DFT results

Task: estimate the r2SCAN result for rhombohedral Zn2TeSe in R3m.
Answer: lattice thermal conductivity along a at 300 K by the Boltzmann equation in r2SCAN 11.47 W/(m K), lattice thermal conductivity along b at 300 K by the Boltzmann equation in r2SCAN 11.47 W/(m K), lattice thermal conductivity along c at 300 K by the Boltzmann equation in r2SCAN 10.92 W/(m K), free path beyond which half of the heat is carried at 300 K by the Boltzmann equation in r2SCAN 98.4 nm, mean lattice thermal conductivity with one isotope of each element at 300 K by the Boltzmann equation in r2SCAN 11.79 W/(m K) and share of the heat-carrying phonons' scattering that is by four-phonon collisions at 300 K by the Boltzmann equation in r2SCAN 15.9 %

Task: estimate the r2SCAN+rVV10 result for zinc-blende BePo in F-43m.
Answer: lattice thermal conductivity along a at 300 K by the Boltzmann equation in r2SCAN 53.77 W/(m K), lattice thermal conductivity along b at 300 K by the Boltzmann equation in r2SCAN 53.77 W/(m K), lattice thermal conductivity along c at 300 K by the Boltzmann equation in r2SCAN 53.77 W/(m K), free path beyond which half of the heat is carried at 300 K by the Boltzmann equation in r2SCAN 165.9 nm, mean lattice thermal conductivity with one isotope of each element at 300 K by the Boltzmann equation in r2SCAN 53.77 W/(m K) and share of the heat-carrying phonons' scattering that is by four-phonon collisions at 300 K by the Boltzmann equation in r2SCAN 13.0 %

Q: What does r2SCAN+rVV10 give for Cd2SnSe4 in I-4?
A: The lattice thermal conductivity along a at 300 K by the Boltzmann equation in r2SCAN is 3.69 W/(m K), the lattice thermal conductivity along b at 300 K by the Boltzmann equation in r2SCAN is 3.69 W/(m K), the lattice thermal conductivity along c at 300 K by the Boltzmann equation in r2SCAN is 2.46 W/(m K), the free path beyond which half of the heat is carried at 300 K by the Boltzmann equation in r2SCAN is 45.6 nm, the mean lattice thermal conductivity with one isotope of each element at 300 K by the Boltzmann equation in r2SCAN is 3.35 W/(m K) and the share of the heat-carrying phonons' scattering that is by four-phonon collisions at 300 K by the Boltzmann equation in r2SCAN is 14.1 %.

Task: estimate the r2SCAN result for orthorhombic K2SiN2 in Ibam.
Answer: lattice thermal conductivity along a at 300 K by the Boltzmann equation in r2SCAN 1.44 W/(m K), lattice thermal conductivity along b at 300 K by the Boltzmann equation in r2SCAN 1.21 W/(m K), lattice thermal conductivity along c at 300 K by the Boltzmann equation in r2SCAN 18.26 W/(m K), free path beyond which half of the heat is carried at 300 K by the Boltzmann equation in r2SCAN 11.9 nm, mean lattice thermal conductivity with one isotope of each element at 300 K by the Boltzmann equation in r2SCAN 7.30 W/(m K) and share of the heat-carrying phonons' scattering that is by four-phonon collisions at 300 K by the Boltzmann equation in r2SCAN 10.1 %

Q: What does r2SCAN give for tetragonal SrSmAlO4 in I4mm?
A: The lattice thermal conductivity along a at 300 K by the Boltzmann equation in r2SCAN is 7.70 W/(m K), the lattice thermal conductivity along b at 300 K by the Boltzmann equation in r2SCAN is 7.70 W/(m K), the lattice thermal conductivity along c at 300 K by the Boltzmann equation in r2SCAN is 6.03 W/(m K), the free path beyond which half of the heat is carried at 300 K by the Boltzmann equation in r2SCAN is 47.7 nm, the mean lattice thermal conductivity with one isotope of each element at 300 K by the Boltzmann equation in r2SCAN is 7.18 W/(m K) and the share of the heat-carrying phonons' scattering that is by four-phonon collisions at 300 K by the Boltzmann equation in r2SCAN is 9.8 %.

Task: estimate the r2SCAN result for rhombohedral BaCa2(AsO4)2 in R-3.
Answer: lattice thermal conductivity along a at 300 K by the Boltzmann equation in r2SCAN 1.85 W/(m K), lattice thermal conductivity along b at 300 K by the Boltzmann equation in r2SCAN 1.85 W/(m K), lattice thermal conductivity along c at 300 K by the Boltzmann equation in r2SCAN 2.22 W/(m K), free path beyond which half of the heat is carried at 300 K by the Boltzmann equation in r2SCAN 6.7 nm, mean lattice thermal conductivity with one isotope of each element at 300 K by the Boltzmann equation in r2SCAN 1.98 W/(m K) and share of the heat-carrying phonons' scattering that is by four-phonon collisions at 300 K by the Boltzmann equation in r2SCAN 14.2 %

Task: estimate the r2SCAN result for rhombohedral Zn4Se3S in R3m.
Answer: lattice thermal conductivity along a at 300 K by the Boltzmann equation in r2SCAN 15.89 W/(m K), lattice thermal conductivity along b at 300 K by the Boltzmann equation in r2SCAN 15.89 W/(m K), lattice thermal conductivity along c at 300 K by the Boltzmann equation in r2SCAN 14.27 W/(m K), free path beyond which half of the heat is carried at 300 K by the Boltzmann equation in r2SCAN 212.0 nm, mean lattice thermal conductivity with one isotope of each element at 300 K by the Boltzmann equation in r2SCAN 16.02 W/(m K) and share of the heat-carrying phonons' scattering that is by four-phonon collisions at 300 K by the Boltzmann equation in r2SCAN 15.0 %

Task: estimate the r2SCAN+rVV10 result for monoclinic Ca2Ni3O8 in C2/m.
Answer: lattice thermal conductivity along a at 300 K by the Boltzmann equation in r2SCAN 15.47 W/(m K), lattice thermal conductivity along b at 300 K by the Boltzmann equation in r2SCAN 21.28 W/(m K), lattice thermal conductivity along c at 300 K by the Boltzmann equation in r2SCAN 23.65 W/(m K), free path beyond which half of the heat is carried at 300 K by the Boltzmann equation in r2SCAN 72.6 nm, mean lattice thermal conductivity with one isotope of each element at 300 K by the Boltzmann equation in r2SCAN 20.48 W/(m K) and share of the heat-carrying phonons' scattering that is by four-phonon collisions at 300 K by the Boltzmann equation in r2SCAN 2.3 %